{"compound": "free-standing (001) slab of tetragonal (P42/nmc) Hf₀.₅Zr₀.₅O₂ with 8 cation layers", "system": "indexing cell: 3.6 × 3.6 × 5.2 Å, cation order: alternating Hf/Zr planes, H₂O coverage: 2 per 26 Å² cell on each face", "method": "r2SCAN+rVV10", "remark": "not checked against measurements; it may have no barrier to the lower form; sensitive to the arrangement of H; only metastable", "mean cation Bader charge in cation layer 7 (counted from the face with the higher vacuum level) [e]": 2.68, "mean cation Bader charge in cation layer 8 (counted from the face with the higher vacuum level) [e]": 2.67}